We ran DFT (r2SCAN) on tantalum-doped β-Ga2O3 (C2/m) at a doping level of 6.3×10²⁰ cm⁻³ (1.67% of the gallium sites) (periodic array of neutral dopants, site beside 6 O, at the undoped r2SCAN lattice, no spin-orbit coupling) (remark: not checked against measurements) and found that its mean energy of the lowest majority-spin Ta d level in the conduction band (above the valence band edge) is 3.32 eV, its bottom of the lowest majority-spin Ta d level in the conduction band (above the valence band edge) is 3.29 eV, its top of the lowest majority-spin Ta d level in the conduction band (above the valence band edge) is 3.36 eV, its occupancy of the lowest majority-spin Ta d level in the conduction band is 100 % and its share on Ta of the lowest majority-spin Ta d level in the conduction band is 73 %.